First-principles data

PBEsol run on RbP3C5 in Amm2 finished: cell volume per atom = 19.0 Å3/atom